{"compound": "Cd5SSe3Te", "space_group": "R3m", "system": "+2.4% uniaxial strain along [11-20], other dimensions held", "method": "r2SCAN", "remark": "without LO-TO splitting", "top zone-centre optical mode [cm⁻¹]": 268}
{"compound": "Ge1 Y1", "space_group": "P21/m", "method": "PET-OMat-S (machine-learned potential)", "maximum zone-centre vibrational frequency of the computational cell [cm⁻¹]": 203.1}